A substitutional Au impurity at the Fe site (Au_Fe) in Fe₃CoSi₄ (R3) (substitution level 1/12) was studied in DFT-PBEsol, where its density of states within about 0.4 eV of the Fermi energy equals 0.673 states/eV per atom, its spin polarization ratio near the Fermi energy equals -14.56 %, its net spin magnetisation per cell equals 7.501 Bohr magnetons and its maximum atom-resolved spin moment equals 0.717 Bohr magnetons.